First-principles data

We ran DFT (r2SCAN) on VAu4 (#87) and found that its theoretical density is 16.38 g/cm3, its E_compound − E_competing phases is 17 meV/atom, its cohesive energy is 3.76 eV/atom and its DOS at E_F is 0.37 per eV per atom. We ran DFT (r2SCAN) on Sr2AuGe3 (#12) and found that its theoretical density is 6.53 g/cm3, its cohesive energy is 3.83 eV/atom and its DOS at E_F is 0.139 per eV per atom. We ran DFT (r2SCAN) on Ho2CdH2 (#139) and found that its theoretical density is 8.80 g/cm3, its E_compound − E_competing phases is -23 meV/atom and its DOS at E_F is 0.30 per eV per atom. When FeTi2O2(PO4)2 (#14) is calculated with r2SCAN+U, the theoretical density is 3.54 g/cm3 and the E_compound − E_competing phases is -7 meV/atom.